Computed values

At the HSE level, an In dangling bond (backed by two As and one O) with added OH near the interface of Al2O3 on In-terminated InAs(001) (in InAs, 0.5 Å from the lower cation-terminated InAs(001)/Al₂O₃ interface (no. 2)) (remark: one site in one model; a nearby site is lower; a lower state of another sort isn't counted; the site was built around H, so may be tight; a lower structure may be missing; the passivant also bonds to other atoms; not checked against measurements) shows a binding energy (positive if bound) relative to a free OH radical, Fermi level at the VBM of InAs of 2.91 eV, an Eb (>0 bound, free OH radical reference) at midgap EF of InAs of 3.03 eV and an E_bind (> 0 for bound) with respect to free OH•, EF at CBM(InAs) of 3.16 eV.

At the HISS level, a Si dangling bond (backed by two O and one Si) with added OH near the interface of SiO2 on Si(111) (at a depth of 1.4 Å in amorphous SiO₂ from interface 1) (remark: one site in one model; the site was built around H, so may be tight; a lower structure may be missing; not checked against measurements) shows an energy released on binding a free OH radical (positive if bound), charge 0 throughout of 5.79 eV, a ΔEb (positive if bound) relative to a free OH radical for EF = E_VBM(Si) of 4.99 eV, a binding energy (positive if bound) relative to a free OH radical, Fermi level at mid-gap of Si of 5.70 eV and an OH binding energy vs. the free radical, positive when bound, EF at the Si CBM of 5.79 eV.